Simulation summary

[PBEsol] La3YO (Pm-3m, #221), at 1.5 GPa (remark: without LO-TO splitting): highest Γ-point phonon frequency = 310 cm⁻¹
[PBEsol+DMFT] Hf2IrNi3 (R-3m, #166): largest local d moment surviving at long times in the paramagnet = 0.071 μ_B, highest instantaneous on-site magnetic moment of the d electrons = 1.052 μ_B, QP mass enhancement = 1.213
[HSE06] In3Ga2AsSb4 (R3m, #160), -0.75% uniaxial strain along [0001]: computed Eg (direct) = 0.155 eV, strain energy Es = 0.504 meV/atom, applied uniaxial stress (σ > 0 for tension) = -0.689 GPa
[HSE06] Mg2Zn3S5 (R3m, #160), +2.25% shear strain between [1-100] and [11-20]: computed Eg (direct) = 3.456 eV, strain energy Es = 0.927 meV/atom, shearing stress (τ) = 0.628 GPa
[r2SCAN+D3(BJ)-ATM] HfZr2S6 (C2/m): electron band mass = 0.62 m_0
[PET-OMat-S (machine-learned potential)] Pt8Cu (I4/mmm, #139): Hill shear modulus = 57.00 GPa, Young's modulus (Voigt–Reuss–Hill average) = 157.9 GPa, elastic stiffness c11 = 318.8 GPa, elastic stiffness c12 = 165.0 GPa, elastic stiffness c13 = 204.1 GPa, elastic stiffness c33 = 273.9 GPa
[HSE06] SnTaS3Se (P3m1, #156): mean density of states in a window of roughly ±0.2 eV centred on EF = 0.290 states/eV per atom
[r2SCAN] Ag2HgGeS4 (I-42m, #121), -1% biaxial strain in the (001) plane: atomic volume = 23.0 Å³ per atom
[CHGNet 0.3.0 (machine-learned potential)] Pb4CdSTe4 (R-3m, #166): atomic volume = 32.3 Å³ per atom
[r2SCAN] Ru3Ni (Pmm2, #25): e-ph coupling constant = 0.473, conduction-electron mean free path at 300 K = 4.750 nm
[HSE03] MgCd2ZnSe4 (R3m, #160): elastic stiffness c13 = 33.96 GPa, elastic stiffness c33 = 89.25 GPa, elastic stiffness c44 = 15.88 GPa, VRH Poisson's ratio = 0.339, polycrystalline longitudinal sound velocity = 3.952 km/s, polycrystalline transverse sound velocity = 1.950 km/s
[PBEsol] trimanganese silicide (Mn3Si) (Pm-3m, #221), on the lattice of Mn3Ge: magnetic moment = 1.24 μ_B/atom
[PBEsol] half-Heusler ZrRuTe (remark: doubtful): total (electronic + ionic) dielectric constant = 27.0
[BEEF-vdW] Nb9FeRu2 (C2/m, #12): atomic volume = 16.7 Å³ per atom
[PBEsol] TaMoAuPt (Pmmm): lowest optical-branch frequency at the BZ center (negative for an imaginary mode) = 83.14 cm⁻¹
[HISS] Li2PbGeS3Se (Cm, #8), -2% biaxial strain in the (010) plane: computed Eg (direct) = 3.153 eV
[PBEsol] ZrTi3C2 (Pm, #6): atomic volume = 13.8 Å³ per atom
[PBEsol] Ba2CoAgC (P4/mmm, #123): incompressibility = 56 GPa
[HSE06] indium tantalate (InTaO4) (Cmmm, #65), on the lattice of GaTaO4: computed energy gap = 4.54 eV
[HSE06] LaAg2Sn2 (I4/mmm, #139): mean density of states in a window of roughly ±0.2 eV centred on EF = 0.199 states/eV per atom
[HSE06] Mn2AlSi (I4mm, #107): formation energy per atom = 0.70 eV per atom
[PBEsol] Ag2InGaSe4 (I-42m, #121): formation energy per atom = -0.37 eV per atom
[PBEsol+U] Cd2HgZnTe4 (P3m1, #156) (remark: doubtful: the gap is so narrow that the bands may be crossed or inverted): computed energy gap = 0.11 eV
[r2SCAN] Ti3Mo3IrCu (R3, #146): formation energy per atom = -0.28 eV per atom
[HSE06] Ir2PdLi3 (Cmmm, #65), on the lattice of Ir2PdZn3: computed energy gap = 0.00 eV
[vdW-DF-cx] LiLuAg (P-62m, #189): mean density of states in a window of roughly ±0.4 eV centred on EF = 0.760 states/eV per atom
[LDA] Co7Cu (Fm-3m, #225): spin polarization near the Fermi level = -64.40 %, maximum atom-resolved spin moment = 1.541 μ_B
[r2SCAN] Mn4Ni4BiSb3 (P-43m, #215): magnetic moment = 1.36 μ_B/atom
[HSEsol] CaGa6 (P4/mmm): computed energy gap = 0.00 eV
[HSE06] LaPd2Al (R-3m, #166): θD^el = 245.4 K
[HSEsol] Zr4CN (Cmmm, #65), -2% biaxial strain in the (010) plane: mean density of states in a window of roughly ±0.2 eV centred on EF = 0.443 states/eV per atom, strain energy Es = 17.99 meV/atom, half-trace of the in-plane stress tensor (compression negative) = -9.243 GPa
[r2SCAN] MgIn2Hf3Ir6 (Immm, #71): mean density of states in a window of roughly ±0.4 eV centred on EF = 0.228 states/eV per atom, highest zone-center phonon frequency of the computed cell = 317.6 cm⁻¹, excess enthalpy over a mechanical mixture of Fm-3m MgHfIr2 and Fm-3m InHfIr2 = 11.84 meV/atom